Computed values

Crystal; Theory; Remark; k_hop per path along the easiest direction (T = 25 °C) [s⁻¹]; k_hop per path along the easiest direction (T = 100 °C) [s⁻¹]
one Ru atom adsorbed on two Rh monolayers grown pseudomorphically on Cu(111); transition-state theory on RPBE; "not checked against measurements; the adatom is metastable, as it's lower once it enters or rearranges the surface; the adatom is partly embedded, or the surface buckles under it; probably depends on the cell's size; functionals disagree on its spin; the added element's arrangement is assumed; the prefactor is assumed, and may be tenfold off"; 7.9e+10; 2.4e+11